We ran r2SCAN+DMFT at 600 K with a fixed double counting on Co2AlSi2 in P-3m1, trigonal (double counting: fixed, bands: r2scan, kelvin: 600) and found that its magnetic ions' share of the states at the poorer edge of the gap by DMFT, taken as 0 if there is no gap or a wide band sets it is 0.00 %.
When Os3Te in P63/mmc, hexagonal is calculated with r2SCAN, the formation energy is 1.04 eV per atom.
We ran r2SCAN on NbO(AsO4) in P4/n, tetragonal and found that its density is 4.67 g/cm³, its energy above competing phases is -46 meV/atom and its cohesive energy is 5.43 eV/atom.
We ran r2SCAN on Fe6CN3 in P1 and found that its magnetic moment is 0.03 μB per atom.
We ran r2SCAN on Ba2LaTi3H3O6 in P4/mmm, tetragonal and found that its largest atomic moment is 0.72 μB, its magnetisation is 0.00 T, its size of the spin polarisation at Fermi level is 0.00 % and its lead of parallel spins over the best other order is -28 meV per magnetic atom.
We ran r2SCAN+U+rVV10 on FeSeF7 in R-3m, rhombohedral and found that its largest atomic moment is 3.80 μB, its magnetisation is 0.00 T and its lead of parallel spins over the best other order is -1 meV per magnetic atom.
We ran r2SCAN+U+rVV10 on Cs3MnI5 in I4/mcm, tetragonal and found that its shear modulus is 7 GPa and its Young's modulus is 17 GPa.
When K5Ti6Te12 in C2/m is calculated with r2SCAN+rVV10 (remark: the magnetic order is undecided), the largest atomic moment is 0.81 μB, the magnetisation is 0.08 T, the size of the spin polarisation at Fermi level is 100 % and the lead of parallel spins over the best other order is 0.0 meV per magnetic atom.
We ran r2SCAN (on a learned potential's structures, which DFT didn't relax again where its forces were small, with any size correction from that potential's own relaxations) on LiBe3BO5 in P21, monoclinic (ion: Li, by: vacancy, directions: 1) and found that its migration barrier for Li by vacancies along the easiest path is 2.23 eV.
When Mn2CN in P-6m2, hexagonal is calculated with r2SCAN, the magnetic moment is 0.00 μB per atom.
When V4Co2AlB12 in Immm, orthorhombic is calculated with r2SCAN, the formation energy is -0.56 eV per atom.
We ran r2SCAN+U+rVV10 on AuCrF7 in P-1, triclinic and found that its energy above competing phases is 10 meV/atom.
We ran r2SCAN+rVV10 on YbSiBr6 in P-1, triclinic (remark: the magnetic order is undecided) and found that its magnetic moment is 0.06 μB per atom.
We ran HSE06+D3 on MgMoF8 in P2/c, monoclinic and found that its computed band gap is 4.28 eV.
We ran r2SCAN on CuAlN in I-42d, tetragonal and found that its volume is 11.6 Å³ per atom.
We ran r2SCAN+U on Ti3SiO8 in Pnn2, orthorhombic and found that its volume is 9.6 Å³ per atom.
When LiScCoSb in F-43m, cubic is calculated with r2SCAN, the volume is 15.0 Å³ per atom.
We ran HSE06 on ThCuAsSe in P-3m1, trigonal and found that its computed band gap is 1.35 eV.
When MgV3Si2O8 in C2/c is calculated with r2SCAN+U, the shear modulus is 112 GPa and the Young's modulus is 282 GPa.
We ran r2SCAN+U on CoAlO3 in Fddd, orthorhombic (NSP calculation) and found that its volume is 9.1 Å³ per atom.
When Sr2YBiSe5 in P-1, triclinic is calculated with r2SCAN, the volume is 31.6 Å³ per atom.
We ran r2SCAN on Li2Zr2TaN5 in C2/m, monoclinic and found that its formation energy is -1.50 eV per atom.
We ran r2SCAN on the (100) surface of LiTlGe7 in P-43m and found that its work function is 4.60 eV.
We ran r2SCAN on Mn2Pt in Cmcm, orthorhombic and found that its density is 11.49 g/cm³, its energy above competing phases is -3 meV/atom, its cohesive energy is 4.62 eV/atom and its states at Fermi level is 0.29 per eV per atom.
We ran r2SCAN+U on Sr2CrOsO6 in I4/m and found that its formation energy is -2.48 eV per atom.
We ran r2SCAN+rVV10 on Al2O2(CO3) in P21/c, monoclinic and found that its volume is 10.2 Å³ per atom.
When KClO3 in I-42m, tetragonal is calculated with r2SCAN, the electronic permittivity by r2SCAN is 2.13.
We ran r2SCAN on LaNbO in P4/nmm and found that its density is 7.57 g/cm³, its energy above competing phases is 155 meV/atom, its cohesive energy is 6.29 eV/atom and its states at Fermi level is 0.52 per eV per atom.
We ran r2SCAN on Sr4CoFeN4 in Cm, monoclinic and found that its largest atomic moment is 2.46 μB, its magnetisation is 0.00 T and its lead of parallel spins over the best other order is -179 meV per magnetic atom.
We ran r2SCAN+U on Cu2FeAlO5 in P1, triclinic and found that its magnetic moment is 0.00 μB per atom.
When the (111) facet of ordered V3In0.5Ga0.5 in Pm-3, cubic is calculated with r2SCAN, the work function is 3.94 eV.
When the (331) facet of SrI2 in Fm-3m, cubic is calculated with r2SCAN, the surface energy is 0.16 J/m².